gaseous SnMeI⁺ (doublet, cation of: iodo(methyl)tin) was studied in ωB97X-D3(BJ), where its Hirshfeld charge on Sn equals 0.73 e, its Hirshfeld charge of the methyl ligand equals 0.13 e, its Hirshfeld charge on I equals 0.14 e, its Hirshfeld spin population on the Sn atom equals 0.51, its CH3 spin population (Hirshfeld) equals 0.29 and its Hirshfeld spin population on the I atom equals 0.20.

The V_Al–F complex in Al3Ti (space group #139) (energetically preferred site on the aluminum sublattice, fluorine adjacent to 2 Ti and 2 Al) was studied in r2SCAN+rVV10 on rescaled r2SCAN geometries (remark: not checked against measurements), where its binding energy E_b between the vacancy and the F interstitial (zero-point vibrations omitted, positive if binding is favourable) equals 1.83 eV and its vacancy trap binding energy for the fluorine interstitial (attraction positive, r2SCAN ZPVE included) equals 1.86 eV.

gaseous Nb(NMe2)⁺ (quartet, cation of: (dimethylamido)niobium) was studied in ωB97M-V//ωB97X-D3(BJ) (remark: the doublet is spin-contaminated, so the true gap may differ much), where its electronic energy of the doublet relative to the quartet equals 0.55 eV.

Within DD-RSH-CAM, Sn_Y in orthorhombic YF3 (space group #62) (remark: the carriers may be the host's own; a charge may not be stable; this method missed its lab check on levels) is found to have a zero-phonon transition energy for hole capture by the q = -2 defect of 11.36 eV, a reorganization energy for hole capture by the q = -2 defect of 1.94 eV, an average phonon energy ⟨ħω⟩ for hole trapping at a defect of charge -2 of 40 meV, a Huang–Rhys factor S (lower bound, hole capture, q = -2) of 48.8, a classical barrier for nonradiative hole capture in charge state -2 of 11.42 eV and a luminescence peak if a centre of charge -2 captures a hole radiatively of 9.42 eV.

Within CCSD(T)//ωB97X-D3(BJ), the gas-phase dissociative ionization e⁻ + FeOF2 → FeF2⁺ + O + 2 e⁻ (remark: not checked against measurements; some of this molecule's thresholds have a large triples correction) is found to have a thermodynamic energy threshold E_thr at 0 K of 13.11 eV.

Within ωB97M-V/SMD//B3LYP-D4, the aqueous cleavage of the Ti-O bond of Ti(OH)3-OSi(OH)3 (a cluster model of a silicate of Ti) by water (extra explicit H2O: 3, medium: pure water, reaction: hydrolysis) (remark: this method missed its lab check; the metal has fewer neighbors than in many solids, so may react far more easily than its film; the metal may hold too few waters; ωB97M-V's barriers on metals are below measured ones; forms with a further bridge, which can be much lower, were left out) is found to have a Gibbs free energy barrier at 25 °C (largest rise from the reactants or any preceding minimum) of 32.1 kJ/mol and a base-10 logarithm of the per-bond Eyring rate (s⁻¹) in neat water at 25 °C of 7.2.

Within PBE0-D3(BJ), gaseous SeHCl is found to have a Se-H bond length (central atom to ligand) of 1.469 Å, a Se-Cl bond length (central atom to ligand) of 2.159 Å, an intrinsic atomic orbital charge on the central Se of 0.12 e and a QTAIM charge on the central Se of 0.42 e.

Within RPBE//r2SCAN+rVV10, gaseous InF2(NMe2) (remark: only r2SCAN+rVV10 has a lab check's verdict) is found to have a ΔE_dimerization per dimer (negative if bound) of -1.78 eV.

Within transition-state theory on rev-vdW-DF2//r2SCAN+rVV10, the reaction HfCl4 → HfCl3* + Cl* at a full inhibitor layer of ethanol (bound by EtOH → C2H5O* + ½ H2; 6.7 per nm²), less one molecule per cell, on clean TiN(100) (cell footprint 1.78 nm², gas pressure set to 10 Pa) (remark: not checked against measurements; from a constrained structure, not a true saddle; the rate leaves out the wait in a deeper state, so may be far too fast; the top may be a constrained point on the way into the layer; with estimated vibrations) is found to have a log10 of the net rate per site in s⁻¹ at 150 °C, ignoring competing reactions of 0.1, a log10 of the net rate per site in s⁻¹ at 250 °C, ignoring competing reactions of 0.0 and a log10 of the net rate per site in s⁻¹ at 350 °C, ignoring competing reactions of -0.1.

electron-impact ion-pair formation from gas-phase Sn(SiH3)4 yielding Sn(SiH3)3⁺ and SiH3⁻ was studied in PBE0-D3(BJ)//ωB97X-D3(BJ) (remark: not checked against measurements), where its thermodynamic energy threshold E_thr at 0 K equals 8.17 eV.

the dissociation of an isolated HfHF molecule into HfH and F⁻ upon capture of a free electron was studied in CCSD(T)//ωB97X-D3(BJ) (remark: not checked against measurements), where its thermodynamic energy threshold E_thr at 0 K equals 3.43 eV.

In9Ni2K (space group #191) (DFT-r2SCAN optimised crystal structure) was studied in r2SCAN with spin–orbit coupling, where its (ρ₀λ)_a, constant mean free path equals 27.9 ×10⁻¹⁶ Ω m², its ρ₀λ product along c (constant mean free path approximation) equals 17.3 ×10⁻¹⁶ Ω m² and its resistivity-mean free path product ρλ in the constant-λ approximation (from the orientationally averaged conductivity) equals 23.2 ×10⁻¹⁶ Ω m².

Within r2SCAN with HSE06 band edges, interstitial O in zinc-blende CdS (space group F-43m) (in the growth that favours it most, with chemical potentials relative to the elements of -1.89 eV for O) (remark: a lower state may be missing; not checked against measurements) is found to have a formation energy (charge +1, Fermi level at VBM) of 1.40 eV, a formation energy (charge 0, Fermi level at VBM) of 2.10 eV, a formation energy (charge -1, Fermi level at VBM) of 4.58 eV, a formation energy (charge -2, Fermi level at VBM) of 6.11 eV and a ΔH_f (E_F = E_VBM + E_g/2) of 2.10 eV.

Within optB88-vdW//rev-vdW-DF2, the reaction CH3N* → CH3* + N* on N-terminated ε-TaN(10-11) (remark: the same calculation in rev-vdW-DF2 missed its lab check) is found to have an E_a from the adsorbed reactant of 1.51 eV.

The reaction Zr(acac)2* + F* + Hacac(g) → Zr(acac)3* + HF(g) at a top Zr atom (originally bonded to 6 F) on ZrF4(100) in the β phase (1.54 nm^2 surface supercell) was studied in ωB97M-V//r2SCAN+rVV10 (remark: not checked against measurements; a state may be metastable; crowded by its periodic images), where its reaction energy of the ligand's uptake equals 0.13 eV.

The reaction O-H* + Ta(NMe2)5 → O-Ta(NMe2)4* + HNMe2 (first ligand exchange) on amorphous HfO2 with 6.7 OH groups per square nanometer (periodic surface cell, 1.19 nm²) was studied in r2SCAN+rVV10 (remark: one patch of a glass that a learned potential made), where its Bader charge of reacting Ta (TS) equals 2.74 e and its Bader charge of reacting N (TS) equals -1.19 e.